According to PW6B95-D3(BJ)//ωB97X-D3(BJ), the reactant complex (RC) of Rh(Me-amd)(CO) + HBr → RhH(Me-amd)Br(CO), a gas-phase oxidative addition (singlet; Me-amd: N,N'-dimethylacetamidinate) (remark: not checked against measurements) has a 298 K enthalpy referenced to the isolated reactants of -69.8 kJ/mol.
At the r²SCAN-D4//ωB97X-D3(BJ) level, the product complex of the gas-phase protolysis Ni(CH2CHCH2)Cp + CH3CH2OH → Ni(CH3CH2O)Cp + CH3CHCH2 (singlet spin state) (remark: not checked against measurements) shows a 298 K enthalpy referenced to the isolated reactants of -13.0 kJ/mol.
At the ωB97M-V//ωB97X-D3(BJ) level, an intermediate in the gas-phase ligand metathesis Rh(CH2CHCH2)3 + TiCl4 → Rh(CH2CHCH2)2Cl + Ti(CH2CHCH2)Cl3 (singlet state, old and new bonds both present) (remark: not checked against measurements) shows a 298 K enthalpy referenced to the isolated reactants of -7.7 kJ/mol.
According to ωB97M-V//ωB97X-D3(BJ), the prereaction complex for the ligand exchange TiHBr3(g) + BH3(g) → TiH2Br2(g) + BH2Br(g) (singlet spin state) (remark: not checked against measurements) has a 298 K enthalpy referenced to the isolated reactants of -176.1 kJ/mol.
According to ωB97M-V//ωB97X-D3(BJ), the reactant complex of the gas-phase oxidative addition Ir(acac)(CO) + GeH4 → IrH(GeH3)(acac)(CO) (singlet; acac: acetylacetonate) (remark: not checked against measurements) has a 298 K enthalpy referenced to the isolated reactants of -10.7 kJ/mol.
According to PW6B95-D3(BJ)//ωB97X-D3(BJ), the reactant complex of the gas-phase protolysis Co(tmeda)Cl2 + (CH3)2NNH2 → Co(CH3N(CH3)NH)(tmeda)Cl + HCl (quartet; tmeda: tetramethylethylenediamine) (remark: not checked against measurements) has a 298 K enthalpy referenced to the isolated reactants of -65.9 kJ/mol.
According to r²SCAN-D4//ωB97X-D3(BJ) (ωB97X-V for some structures), the post-reaction complex of the ligand exchange WHBr4 + AlH3 → WH2Br3 + AlH2Br in the gas phase (doublet spin state) (remark: not checked against measurements; strong spin-orbit coupling is left out) has a 298 K enthalpy referenced to the isolated reactants of -218.4 kJ/mol.
According to r²SCAN-D4//ωB97X-D3(BJ), the product complex of the gas-phase protolysis Rh(cod)Cp + HBr → Rh(cod)Br + CpH (singlet; cod: 1,5-cyclooctadiene) (remark: not checked against measurements) has a 298 K enthalpy referenced to the isolated reactants of -26.5 kJ/mol.
At the ωB97M-V//ωB97X-D3(BJ) level, the reactant complex of the gas-phase ligand exchange Ir(Me-amd)(CO)2 + AlH3 → IrH(CO)2 + AlH2(Me-amd) (singlet; Me-amd: N,N'-dimethylacetamidinate) (remark: not checked against measurements) shows a 298 K enthalpy referenced to the isolated reactants of -108.3 kJ/mol.
According to PW6B95-D3(BJ)//ωB97X-D3(BJ), the reactant complex of the gas-phase protolysis CuI + HN(CH3)2 → Cu(N(CH3)2) + HI (singlet) (remark: not checked against measurements) has a 298 K enthalpy referenced to the isolated reactants of -148.7 kJ/mol.
According to PBE0-D3(BJ)//ωB97X-D3(BJ), the product complex for the gas-phase abstraction reaction Ta(CH3)3Cl2 + NH2 → Ta(CH2)(CH3)2Cl2 + NH3 (doublet spin state) (remark: not checked against measurements) has a 298 K enthalpy referenced to the isolated reactants of -82.1 kJ/mol.
According to PBE0-D3(BJ)//ωB97X-D3(BJ), the reactant complex of the gas-phase abstraction MoHCp(CO)3 + O → MoCp(CO)3 + OH (triplet state) (remark: not checked against measurements) has a 298 K enthalpy referenced to the isolated reactants of -111.9 kJ/mol.
According to PW6B95-D3(BJ)//ωB97X-D3(BJ), the prereaction complex for the ligand exchange MoO(CH3)Cl3(g) + Al(CH3)3(g) → MoO(CH3)2Cl2(g) + Al(CH3)2Cl(g) (singlet spin state) (remark: not checked against measurements) has a 298 K enthalpy referenced to the isolated reactants of -38.5 kJ/mol.
According to ωB97M-V//ωB97X-D3(BJ), the entrance-channel complex of the gas-phase GaF3 + SiCl3 → GaF2 + SiCl3F abstraction (doublet spin state) (remark: not checked against measurements) has a 298 K enthalpy referenced to the isolated reactants of -52.7 kJ/mol.
According to PW6B95-D3(BJ)//ωB97X-D3(BJ), the pre-reaction complex of the gas-phase protolysis Ti(CH3)Cl3 + CH3CH(CH3)OH → Ti(CH3CH(CH3)O)(CH3)Cl2 + HCl (singlet spin state) (remark: not checked against measurements) has a 298 K enthalpy referenced to the isolated reactants of -50.7 kJ/mol.
At the PBE0-D3(BJ)//ωB97X-D3(BJ) level, the reactant complex of the gas-phase ligand exchange SiH2Cl2 + Si(CH3)3(N(CH3)2) → SiHCl2N(CH3)2 + SiH(CH3)3 (singlet spin state) (remark: not checked against measurements) shows a 298 K enthalpy referenced to the isolated reactants of -21.7 kJ/mol.
According to r²SCAN-D4//ωB97X-D3(BJ), the product complex of the gas-phase protolysis Ti(N(CH3)2)2Cl2 + N2H4 → Ti(N(CH3)2)(NH2NH)Cl2 + HN(CH3)2 (singlet spin state) (remark: not checked against measurements) has a 298 K enthalpy referenced to the isolated reactants of -73.4 kJ/mol.
According to r²SCAN-D4//ωB97X-D3(BJ), the reactant complex of the gas-phase abstraction Mo((CH3)3CN)2(N(CH3)2)2 + CH3 → Mo(CH3C(CH2)(CH3)N)((CH3)3CN)(N(CH3)2)2 + CH4 (doublet spin state) (remark: not checked against measurements) has a 298 K enthalpy referenced to the isolated reactants of -8.3 kJ/mol.
According to PW6B95-D3(BJ)//ωB97X-D3(BJ), the precursor complex for gas-phase protolysis, AlH(CH3)2 + (CH3)2NNH2 → AlH(CH3N(CH3)NH)(CH3) + CH4 (singlet spin state) (remark: not checked against measurements) has a 298 K enthalpy referenced to the isolated reactants of -115.8 kJ/mol.
According to PW6B95-D3(BJ)//ωB97X-D3(BJ), the prereaction complex for the ligand exchange Ni(C2H5)Cl(g) + Zn(C2H5)2(g) → Ni(C2H5)2(g) + Zn(C2H5)Cl(g) (singlet spin state) (remark: not checked against measurements) has a 298 K enthalpy referenced to the isolated reactants of -63.2 kJ/mol.
At the ωB97M-V//ωB97X-D3(BJ) level, the product complex of the gas-phase ligand exchange Pt(CH3)2(cod) + AlI3 → Pt(CH3)(cod)I + Al(CH3)I2 (singlet; cod: 1,5-cyclooctadiene) (remark: not checked against measurements) shows a 298 K enthalpy referenced to the isolated reactants of -117.8 kJ/mol.
According to ωB97M-V//ωB97X-D3(BJ), the reactant complex of the gas-phase protolysis Zn(C2H5)(NH2) + NH3 → Zn(NH2)2 + C2H6 (singlet) (remark: not checked against measurements) has a 298 K enthalpy referenced to the isolated reactants of -42.7 kJ/mol.
At the PBE0-D3(BJ)//ωB97X-D3(BJ) level, the post-reaction complex of the ligand exchange RhF6 + TiCl4 → RhClF5 + TiCl3F in the gas phase (2S + 1 = 4) (remark: not checked against measurements) shows a 298 K enthalpy referenced to the isolated reactants of -187.3 kJ/mol.
According to r²SCAN-D4//ωB97X-D3(BJ), the pre-reaction complex of the gas-phase oxidative addition Pt(CH3)2(CO) + SiH2Cl2 → Pt(SiH2Cl)(CH3)2Cl(CO) (singlet spin state) (remark: not checked against measurements) has a 298 K enthalpy referenced to the isolated reactants of -91.6 kJ/mol.